Calculated properties

DFT-PBEsol gives NaYSSe (space group No. 160) an a of 4.009 angstrom, a c lattice constant of 20.25 angstrom, a mass per unit volume of 3.941 g/cm³ and an average distance from each atom to its closest neighbor of 2.808 angstrom.
BEEF-vdW predicts that Hf4C3O (space group R-3m) has a DOS within ~0.2 eV of EF of 0.287 states/eV per atom.
rVV10 predicts that Mg₂MnIBr₅ (space group No. 8) (AFM, alternating (001) planes) has a maximum local spin moment of 4.490 μ_B and an energy referenced to the solution from a ferromagnetic initial guess of -2.66 meV per Mn atom.
DFT-r2SCAN gives Zr2Ti5C3N4 (space group R3m) (-1.2% biaxial strain in the (0001) plane) an out-of-plane strain normal to (0001) of 0.733 %.